DFT results

1. α-Mg2SiO4: r²SCAN DOS effective mass m_d* of the conduction band 0.43 m0, N_c at room temperature 7e+18 cm^-3, energy separation to the next conduction band 1.52 eV, m_h 2.5 m0, valence band DOS mass 2.6 m0, valence-band effective DOS at room temperature 1.1e+20 cm^-3
2. double perovskite LiSr2ReO6 (I4/m): r²SCAN DOS effective mass m_d* of the conduction band 2.2 m0, N_c at room temperature 7.9e+19 cm^-3, energy separation to the next conduction band 0.77 eV, m_h 2.9 m0, valence band DOS mass 11 m0, valence-band effective DOS at room temperature 8.9e+20 cm^-3